Ga substituting for Al in tetragonal TaCu2Al (space group P4mm) (1 in 8) was studied in r2SCAN meta-GGA, where its energy of substitution equals 0.31 eV.